According to HSE06 ΔSCF on r2SCAN+rVV10 geometries, a surface Al atom (bonded to 3 O, and to Cl of the adsorbate; 0.1 Å below the adsorbate-free surface's top heavy atom) beside reacted SiMe3Cl (split into C3H9Si (on O) and Cl (on Al)) on bare a-Al2O3 (adsorption density 0.90 nm⁻²) (remark: its lab check passed, but had no case like this; one small patch, and a learned potential made the glass; its calibration, in a metal, may not carry over; other products may be lower) has an Al 2p3/2 binding energy (referenced to the vacuum level of the adsorbate-free surface, calibrated to one measured line) of 80.00 eV.